Task: estimate the r2SCAN meta-GGA result for interstitial O in amorphous InGaZnO4 (cooled at 3 K/ps) (at a site where it rests at charge 0 as a peroxide ion, with O bonded to Ga at 1.98 Å, In at 2.13 Å, and O bonded to Zn at 2.01 Å, In at 2.23 Å) (remark: a learned potential made the glass; not checked against measurements, and a related check on crystals missed; a single hole may be bound too weakly; one site in one model).
Answer: effective correlation energy U 0.05 eV

Task: estimate the r2SCAN+rVV10 result for the reaction Hf(NMe2)4 → C8H23HfN4* + H* (by C-H scission; Hf(NMe2)4 = tetrakis(dimethylamido)hafnium) at a full inhibitor layer of pyrrole (bound by pyrrole → C4H4N* + ½ H2; 4.7 per nm²) on bare W(110) slab (1.48 nm² periodic slab model) (remark: not checked against measurements; a product has no bond to the surface, and might desorb).
Answer: reaction energy (from the separated reactants to the adsorbed products) -0.05 eV